r2SCAN+rVV10 run on MgCd(BF4)F3 [R-3] finished: calculated band-gap energy = 6.15 eV
r2SCAN run on rhombohedral NaEuO2 (sodium europium oxide) [R-3m, #166] finished: calculated band-gap energy = 0.24 eV